## θ-Al2O3 (C2/m), vacancy of O next to interstitial H
HSE06 hybrid DFT results
E_b (Fermi level at the valence band maximum, isolated defects minus complex): -0.61 eV
E_b (Fermi level at the conduction band minimum, isolated defects minus complex): -0.03 eV
E_b (neutral defects, isolated defects minus complex): 2.00 eV

## ordered Y3GeTe1.5S0.5 (#12), (100) surface, Y-terminated, with GeTe beneath
r²SCAN+rVV10 results
shift of the outer Y atoms toward the vacuum, relative to the slab midplane: -0.19 Å

## indium (In) (#225), (110) surface, In-terminated, with In beneath
r2SCAN meta-GGA results
E_surf: 0.40 J m-2
measured: In (I4/mmm): mean surface energy 0.674 J/m² (high temperature, near melting point)

## ordered ZnSn0.5Si0.5N2 (#31), Al_Zn, atomic chemical potentials pinned by the products of host decomposition
r²SCAN with HSE06 band edges results
energy of formation for net charge +1 with the electron chemical potential at the VBM: -1.16 eV
energy of formation for net charge 0 with the electron chemical potential at the VBM: 1.36 eV

## zincblende indium phosphide, V_In-P_In complex
HSE06 hybrid DFT results
remark: P_In–v_In can rearrange into a lower defect; v_In(0) can rearrange into a lower defect; the host may rearrange around v_In(0); v_In can rearrange into a lower defect
E_b (neutral defects, isolated defects minus complex): 2.28 eV

## ordered InAs0.25P0.75 (#38), (100) surface, In2AsP-terminated, with In2P2 beneath, from the bulk band edges
r²SCAN+rVV10 results
E_vac − E_CBM: 4.51 eV

## ZnTaO3F (#2), O_F
r²SCAN with HSE06 band edges results
remark: further charges may be stable
spectral width of the emission at T = 300 K (e⁻ capture, initial q = 0): 0.73 eV

## SnSiS3 (#14), (100) surface, terminated by a half layer of S, with Si beneath, from the bulk band edges
HSE06 hybrid DFT results
ionization potential (IP): 6.03 eV

## Cu2GaBSe4 (#82), (101) surface, Cu-terminated, with Se beneath, from the bulk band edges
r2SCAN meta-GGA results
ionization potential (IP): 5.00 eV

## CdGa4As4S (#160), V_Cd
r²SCAN with HSE06 band edges results
remark: further charges may be stable
number of unpaired spins in charge state -1: 1
number of unpaired spins in charge state -2: 0.00

## Ba2CaC6O6N6 (R-3), (01-12) surface, ending in O (out of BaO) over Ba (out of BaO) and C
r2SCAN meta-GGA results
calculated surface gap: 4.44 eV

## diamond cubic Si (Fd-3m), interstitial K
HSE06 hybrid DFT results
trap level E_t − E_v (+1/0): 1.12 eV
trap depth E_c − E_t (+1/0): 0.03 eV
measured: Si (Fd-3m): defect level below the conduction band 0.1 eV (for K, donor, interstitial, implanted, annealed 670 C), defect level below the conduction band 0.1 eV (for K, donor, interstitial, ion-implanted, annealed 670 C)

## Cs2Ni3S4 (#194), S_i
r²SCAN+rVV10 with HSE06 band edges results
remark: further charges may be stable
number of unpaired spins in charge state 0: 0.00
number of unpaired spins in charge state -1: 1

## Ba3LaB24 (#123), (001) surface, Ba-terminated, with B, 4 B, B, Ba, B, 4 B, B and Ba beneath
r2SCAN meta-GGA results
work function: 2.07 eV

## BaHI3O9 (#14), V_O, Wyckoff 4e, x = 0.23, y = 0.63, z = 0.49
DD-RSH-CAM results
trap level E_t − E_v (+2/0): 2.52 eV
trap depth E_c − E_t (+2/0): 3.62 eV

## SrZn13 (Fm-3c), Sr and Zn on each other's sites, charge: 0
r2SCAN meta-GGA results
remark: ends as another defect, in which an exchanged atom lies far from the site that it was given
swap energy ΔE_swap for two nearby atoms: 2.42 eV